Calculated properties

According to DFT (r2SCAN), a free-standing (110) slab, 1.3 nm thick, of cubic Al3Sc [No. 221] (9 atomic layers, Al-terminated on both sides, ordered O adlayer of 4.2 atoms/nm² on the top surface) has an O height above the topmost atom of the film of 0.48 Å and a smallest O adatom–Al nearest-neighbour separation of 1.75 Å.
At the binary-encounter-Bethe (BEB) theory on G0W0 levels//ωB97X-D3(BJ) level, gaseous ClF5 (name: chlorine pentafluoride) (remark: not checked against measurements) shows a peak position of the electron-impact ionization cross section of 117 eV.
According to DFT (r2SCAN), Si on C's site near the interface of nitrided SiO2 on the polar faces of 4H-SiC (3.8 Å into the 4H-SiC from interface 1, the Si face, (0001), of 4H-SiC against nitrided SiO2, at a site bonded to 4 Si, Fermi level at the VBM of 4H-SiC, against Si and graphite) (remark: one site in one model; not checked against measurements) has a formation energy of the +1 charge state of 3.88 eV and a formation energy of the 0 charge state of 3.95 eV.
According to DFT (r2SCAN), interstitial Si in TiSi2 [Cmcm] (remark: not checked against measurements) has a migration volume along c of 3.4 Å³ and a Vineyard prefactor of the jump rate, c-axis hop of 7.1 THz.
According to hybrid DFT (HSE06), a Rh dopant on an Y site (Rh_Y) in monoclinic Al3N4Y [No. 8] (ordered alloy) has a zero-phonon line for electron capture in charge state +1 of 2.02 eV, a relaxation energy E_rel (electron capture, initial charge +1) of 0.60 eV, an average phonon energy ⟨ħω⟩ for electron trapping at a defect of charge +1 of 81 meV, a lower bound on the Huang–Rhys factor S for electron capture in charge state +1 of 7.3, a classical barrier for nonradiative electron capture in the +1 charge state of 0.86 eV and a PL peak position for radiative electron capture by the +1 charge state of 1.43 eV.
At the RPBE//rev-vdW-DF2 level, the splitting of surface-bound CH3C(O)2CHC(CH3)O into surface-bound acac and one O adatom on the (100) face of rhodium (acac: acetylacetonate) shows an Ea from the adsorbed reactant of 0.26 eV.
At the hybrid DFT (HSE06) level, N in an interstitial position (N_i) in diamond (C) (net spin moment: 1 μB for charge 0, 0 μB for charge -1) shows a generalised configuration coordinate offset ΔQ between the 0 and -1 charge states of 0.24 amu^½ Å and a maximum atomic displacement between charge states 0 and -1 of 0.02 Å.
At the rev-vdW-DF2 level, CH3CH2I(ads) → CH3CHI(ads) + H(ads) on Ir(111) at a PF3 precoverage of 2.9 nm⁻² (surface cell area 1.03 nm²) (remark: this method missed its lab check on clean surfaces' barriers; further bonds break past the saddle) shows an Ea from the adsorbed reactant of 0.99 eV and a ΔETS relative to the clean surface (gas-phase reference for both) of 0.12 eV.
At the r²SCAN+rVV10 level, (001)-oriented polar orthorhombic Hf0.5Zr0.5O2 (space group Pca2_1) between short-circuited titanium-terminated TiN(111) electrodes (8 cation planes thick, ordered alloy, rock-salt TiN strained to fit the film, abrupt single-domain model, polarization counted from cubic fluorite, with Hf in place of all the outermost cations at its top interface, polarized away from the top interface, at the interface that the polarization points away from) (remark: not checked against measurements; the film became distorted at an interface) shows a d_int (last cation plane of the film to first plane of the electrode) of 2.76 Å, a rumpling of the electrode's first atomic plane of 0.18 Å, an areal charge density σ of the nearer electrode half from Bader analysis of 6.17 e/nm², an avg. Bader charge, outermost film O of -1.41 e and a maximum O–cation rumpling at the film's termination (positive for O outward) of 1.64 Å.
At the ωB97M-V//ωB97X-D3(BJ) level, the product complex of the gas-phase protolysis Ir(hfac)(CO)2 + CH3OH → Ir(CH3O)(CO)2 + Hhfac (singlet; Hhfac: hexafluoroacetylacetone (enol), hfac: hexafluoroacetylacetonate) (remark: not checked against measurements) shows a 298 K enthalpy referenced to the isolated reactants of 75.1 kJ mol⁻¹.
According to r²SCAN with semicore states, an In atom (bonded to 5 O at 2.09 to 2.20 Å) in amorphous In-Ga-Zn oxide (In:Ga:Zn = 3:1:1) (defect-free, quenched sample 6) (remark: such values missed their lab check, which had only other elements; a learned potential made the glass) has a ¹¹⁵In quadrupole coupling C_Q (eQV_zz/h) of 342 MHz.
At the r²SCAN+rVV10//rev-vdW-DF2 level, the decomposition of Si3H8* to SiH3SiH2SiH2* + H* over silicon-terminated NbSi2(10-12) with preadsorbed fluorine (16.3 atoms/nm²) (surface cell area 1.53 nm²) (remark: the same calculation in rev-vdW-DF2 missed its lab check on clean surfaces' barriers; the layer has a lower arrangement that the search missed; the barrier may be far too high, as the path may not begin at the reactant's lowest pose; the surface itself rearranges; counts from the reactant's rearranged layer; the top may be too high, as its layer is in a higher form than the reactant's; may include a further rebuilding of the surface; it binds differently on the clean surface) shows a ΔETS relative to the clean surface (gas-phase reference for both) of 3.20 eV.
At the PBEsol on r²SCAN+rVV10 geometries level, rutile TiO2 with 1 Sc_Ti and 1 Li_i per 16-f.u. cell (space group P1, lowest-energy configuration sampled, fully relaxed at zero pressure, a ≤ b in the parent rutile frame) (remark: not checked against measurements; the rutile cell can't hold a distortion that may lower it) shows an average a-axis dynamical effective charge of oxygen of -2.93 e, a site-averaged b-axis Born effective charge of oxygen of -2.99 e, a Born effective charge along c averaged over all O ions of -3.62 e, an average a-axis dynamical effective charge of lithium of 1.09 e, a site-averaged b-axis Born effective charge of lithium of 1.08 e and a Born effective charge along c averaged over all Li ions of 1.04 e.
According to LDA on r²SCAN+rVV10 geometries, a slab model of the orthorhombic Pca21 Hf0.5Zr0.5O2 (001) surface (free-standing, 6 cation layers) (P along c, Hf/Zr alternating planes, 1×2, +P face capped with 2 OH⁻ and −P face with 2 H⁺, 2×Dy_Hf and 1×V_O per 53 Å² cell, dopants in the topmost cation layer at the OH⁻-capped +P face) (remark: not checked against measurements; includes a lasting rearrangement of the host) has a Dy incorporation energy per Dy (bixbyite Dy2O3 in, monoclinic HfO2 out) of -0.288 eV per Dy.
According to TASK, interstitial gallium near the interface between amorphous Al2O3 and the underlying amorphous InGaZn4O7 (6.7 Å into the amorphous InGaZn4O7 from interface 2, bonded to 5 O at charge +3) (remark: one site in one model; shallow levels aren't counted; includes a wider rearrangement of the stack; the defect moves or rebonds away from this site) has a q for E_VBM ≤ EF ≤ E_CBM in a-InGaZn4O7 of 3 e.
At the PBE0-D3(BJ)/SMD//B3LYP-D4 level, the aqueous cleavage of the Si-Si bond of SiH2(SiH3)-SiH3 (a cluster model of silicon) by HF2⁻ (4 further explicit waters, etchant at 1 mol/L, an alternative to the lowest path found, direct path with no adduct) (remark: this method missed its lab check) shows a Gibbs energy of activation at 25 °C taken as the largest increase from the reactants or any preceding minimum of 107.4 kJ mol⁻¹.
At the DD-PBE0 on HSE06 geometries level, the Al-H pair (Al_Ti–H_i) in tetragonal O3SrTi [No. 140] (charge +1, spin 1/2, about C1 symmetry, nucleus: H with 1 O at 0.97 Å and 2 Sr at 2.44 to 2.46 Å, part of the defect, 2.55 Å from the atom with the most spin) (remark: some of the distortion may be the host's own) shows an isotropic ¹H HFCC a_iso of 0.62 MHz, a ¹H anisotropic hyperfine constant b (A∥ = a + 2b) of 4.48 MHz and a site spin magnetisation (Voronoi-cell integration) of -0.004 electrons.
At the rev-vdW-DF2 level, an ordered monolayer of the carboxylic acid C5H10O2 (R-COOH → RCOO* + H*, R = butyl, H* on a surface anion) on bare GaN(10-10) (remark: not checked against measurements; a small difference, which magnifies errors) shows an energy change per molecule added on taking the packing density from 2.43 to 3.04 per nm² (negative if energy is released) of -3.6 eV and an energy change per molecule added on taking the packing density from 3.04 to 4.06 per nm² (negative if energy is released) of -2.4 eV.
According to r²SCAN+rVV10//rev-vdW-DF2, adsorbed SiH3CH3 on the silicon-terminated (111) surface of CoSi2 already bearing 6.3 CH2CHCH2 per square nanometer (surface cell area 1.12 nm²) (remark: the same calculation in rev-vdW-DF2 missed its lab check on clean surfaces; the surface itself rearranges; the search may have missed a lower arrangement of the layer) has an E_ads (negative if bound) of -0.34 eV and a change in E_ads with respect to the pristine surface (positive = less strongly bound) of -0.06 eV.
At the r²SCAN+rVV10 level, the clean Ag(111) surface after uptake of 20.8 F atoms/nm² (0.86 nm² surface cell) (remark: a rebuilt layer, which a real surface needn't reach) shows a N_broken (back bonds, per cell) of 72.
At the LAK on r²SCAN geometries level, an O atom (bonded to 2 In and 2 Ga at 1.95 to 2.39 Å) in amorphous indium gallium oxide with an atomic In:Ga ratio of 1:2 (undefected host, quenched structure no. 3) (remark: such values missed their lab check; a learned potential made the glass) shows a ¹⁷O C_Q of -2.39 MHz.
At the transition-state theory on rev-vdW-DF2 on r²SCAN+rVV10 geometries level, a single P atom on a freestanding 1H-WS2 monolayer with one S vacancy in the top surface (remark: not checked against measurements; bonds of the sheet break open; new bonds form within the sheet; a lower path may be missing; the atom probably desorbs more easily than it passes; rough, by a factor of ten or more; no tunnelling) shows a log10 k in s⁻¹ for penetration from the landing site, arrival from above, 25 °C of -98.2 and a log10 k in s⁻¹ for penetration from the landing site, arrival from above, 400 °C of -36.4.
According to ωB97X-D3(BJ), gaseous RuH(chd)(SH)(CO)2 (chd: 1,3-cyclohexadiene) (remark: a species has a lower, rearranged form) has an electric dipole moment of 4.06 D.
According to rev-vdW-DF2//r²SCAN+rVV10, the reaction Cd* + 2 F* + 2 HCl(g) → Cd vacancy + CdCl2(g) + 2 HF(g) at a top Cd atom (originally bonded to 7 F) on (111)-oriented CdF2 surface (1.50 nm² surface cell) (remark: r2SCAN+rVV10 missed its lab check on which materials etch) has a net reaction energy per atom removed of 2.23 eV.
At the ωB97M-V/SMD//B3LYP-D4 level, intermediate 2 of the H3O⁺-assisted Si-N bond cleavage of SiF3-NHCH3, a cluster model of SiCN, by HF in water (3 further explicit waters, etchant at 1 mol/L, its parts already together, associative path; at this point: adduct) shows a Si–N(leaving group) Wiberg bond index of 0.45, an IAO partial charge of the central Si of 1.98 e, a q_IAO(leaving N) of -0.62 e and a Si-O Wiberg bond order (new bond) of 0.39.
At the HISS level, an O vacancy near the interface of SiO2 on the polar faces of Al0.25Ga0.75N (5.8 Å into the amorphous SiO2 from interface 2, the N face, (000-1), of Al0.25Ga0.75N against SiO2, at a site bonded to 2 Si, Fermi level at the VBM of Al0.25Ga0.75N, against O2 molecules) (remark: one site in one model; not checked against measurements) shows a formation energy of the 0 charge state of 5.65 eV.
According to DFT (r2SCAN), near-interfacial V_O in an amorphous La2O3/HfO2 bilayer, both layers amorphous (mixed Hf/La coordination (3 Hf, 1 La), 0.4 Å inside a-HfO2 from interface 2) (remark: one site in one model; the glass itself may hold the carrier; not converged with the cell's size; a lower structure may be missing; the same calculation in HSE06 missed its lab check) has a (+2/0) charge transition level above the VBM of amorphous La2O3 of 2.94 eV.
At the r²SCAN+rVV10//rev-vdW-DF2 level, the reaction 5 MoOCl4(g) + 26 SiH3Cl(g) → Mo5Si3(s) + 5 SiCl4(g) + 13 SiCl2(g) + 5 SiO(g) + 39 H2(g) (remark: this method missed its lab check, putting depositions too far uphill) shows an electronic energy of reaction of 13.41 eV, a free energy change of the reaction at 200 °C, 1 bar of each gas of -6.13 eV, a free energy change of the reaction at 300 °C, 1 bar of each gas of -9.76 eV and a free energy change of the reaction at 400 °C, 1 bar of each gas of -13.42 eV.
According to BEEF-vdW on rev-vdW-DF2 geometries, an ordered monolayer of the amine C8H19N (R-NH2 → RNH2*, R = octyl) on clean β-Mo2N(001) slab (5.54 molecules/nm², 1 per cell) (remark: this kind of calculation missed its lab check; r2SCAN+rVV10's magnetism here may be an artefact; such changes were mostly too negative; its size may be too small, as electrons can leak through the layer) has an overlayer-induced change in work function ΔW of -2.15 eV.
According to transition-state theory on HSE06-D3(BJ)//r²SCAN+rVV10 with a CCSD(T) cluster correction, the reaction O-H* + GeH4 → O-GeH3* + H2 (first ligand exchange) on α-cristobalite SiO2(101) with 4.9 single silanols per nm² (1.63 nm² cell) (remark: r2SCAN+rVV10 missed its lab check on barriers) has a lg(r/s⁻¹) per vacant site for reaction from the gas phase at 100 °C and 1 Torr of -23.7, a lg(r/s⁻¹) per vacant site for reaction from the gas phase at 200 °C and 1 Torr of -18.1, a lg(r/s⁻¹) per vacant site for reaction from the gas phase at 300 °C and 1 Torr of -14.4, a lg(r/s⁻¹) per vacant site for reaction from the gas phase at 400 °C and 1 Torr of -11.8, a log10 of the rate constant (s⁻¹) for reaction from the adsorbed state at 100 °C of -17.3 and a log10 of the rate constant (s⁻¹) for reaction from the adsorbed state at 200 °C of -11.2.
According to hybrid DFT (HSE06), Ar in an interstitial position (Ar_i) in ordered Hf0.5Zr0.5O2 [No. 65] (Δμi = 0 for all elements, relative to the elemental phases) (remark: a lower state may be missing; not checked against measurements) has a midgap formation energy of 6.50 eV, a thermodynamically stable charge state at EF = E_VBM + Eg/2 of 0.00 e and a formation energy at the VBM for charge state 0 of 6.50 eV.
According to DFT (r2SCAN), In on Ga's site next to Si on Ga's site in β-Ga2O3 [C2/m] (charge +1, on the Ga site with 6 O at 1.94 to 2.07 Å and the Ga site with 4 O at 1.84 to 1.87 Å) has a Bader charge of one O atom 3.7 Å from the defect center of -1.31 e, a Bader charge of one Ga atom 3.9 Å from the defect center of 2.00 e, a Bader charge of one Ga atom 4.0 Å from the defect center of 1.92 e, a Bader charge of one Ga atom 4.2 Å from the defect center of 2.00 e and a Bader charge of one Ga atom 4.7 Å from the defect center of 2.00 e.